SevenNet-0 (machine-learned potential) run on CaReF6 in R-3m finished: formation energy = -2.6 eV/atom
MACE-MPA-0 (machine-learned potential) run on Pd3TeSe5 in R3, No. 146 (remark: doubtful: it includes the strain energy of another functional's geometry) finished: formation energy = -0.3 eV/atom
LDA run on ZrTaPd8 in Cmmm, No. 65 finished: formation energy = -0.3 eV/atom
r²SCAN run on RhGeS in P21/c, No. 14 finished: formation energy = -0.6 eV/atom